Compound	Symmetry	System	Method	Result
La$_4$BaS$_5$	C2/m, no. 12	-	r2SCAN+rVV10	shear elastic modulus 40.5 GPa; E 103 GPa; Poisson coefficient 0.28; ρ$_{calc}$ 5.37 g/cc; bulk modulus 77.2 GPa; universal anisotropy 2.0
cubic Dy$_2$O$_3$	-	-	DFT-r2SCAN	number of 5d electrons per dysprosium atom in filled states 1.2; occupied Dy 5d band centre relative to the VBM -1.96 eV; number of 2p electrons per oxygen atom in filled states 4.9; occupied O 2p band centre relative to the VBM -1.37 eV
IrY$_3$S$_2$	I4/mmm, no. 139	-	DFT-r2SCAN	real part of the dielectric constant at a wavelength of 633 nm 6.4; ε″(633 nm) 5.3
AgGdBaS$_3$	Cmcm, no. 63	-	r2SCAN+rVV10	total magnetic moment per atom 0.0 μB/atom
SnCe$_3$Cs$_3$S$_8$	R-3m, no. 166	-	r2SCAN+rVV10	density of states at the Fermi level with spin-orbit coupling 0.80 per eV per atom
IrMnLi$_2$O$_6$	C2, no. 5	-	r2SCAN+U	NN Mn–O separation 1.89 Å; NN Ir–O separation 1.92 Å; NN Li–O separation 2.04 Å
TcAgCsF$_6$	P-31c, no. 163	-	DFT-r2SCAN	total magnetic moment per atom 0.0 μB/atom
La$_6$As$_3$TeS$_2$	C2/m, no. 12	-	r2SCAN+rVV10	number of 5d electrons per lanthanum atom in filled states 2.0; number of 4f electrons per lanthanum atom in filled states 0.2; mean energy of the filled lanthanum 4f states measured from the Fermi level -2.32 eV; number of 4s electrons per arsenic atom in filled states 1.5; mean energy of the filled arsenic 4s states measured from the Fermi level -10.54 eV; number of 4p electrons per arsenic atom in filled states 3.7
C$_{18}$H$_{20}$Au$_2$N$_8$	P-1, no. 2	-	r2SCAN+rVV10	calculated band gap 3.1 eV
La6Sb2AsSe3	C2/m	-	r2SCAN+rVV10	density of states at the Fermi level with spin-orbit coupling 0.40 per eV per atom
Ca2Ni2P	C2/c	-	DFT-r2SCAN	formation enthalpy -0.6 eV atom⁻¹
In$_2$Cd$_2$PtIrLi$_2$	P-4m2, no. 115	193Ir Mössbauer spectrum	DFT-r2SCAN	Ir Mössbauer isomer shift with respect to iridium metal -0.41 mm/s
CuNi$_3$Y$_4$	Pmm2, no. 25	-	DFT-r2SCAN	volume-specific absorption cross-section σ$_{abs}$/V of a small sphere in H₂O (400–700 nm) 20 μm²/μm³; volume-specific absorption cross-section σ$_{abs}$/V of a small sphere in H₂O (700–1350 nm) 5.4 μm²/μm³
K4Nb2Si8O23	P-1	-	DFT-r2SCAN	first-order pressure coefficient of the electronic gap 47.4 meV/GPa; calculated V(dE_g/dV) -2.38 eV; calculated a$_V$ (lowest direct gap) -2.45 eV; bulk modulus 50.2 GPa
AuCuYSi$_2$	I-4m2, no. 119	-	DFT-r2SCAN	density of states at the Fermi level with spin-orbit coupling 0.20 per eV per atom
CoPdPt	Cmcm	-	DFT-r2SCAN	formation enthalpy -0.1 eV atom⁻¹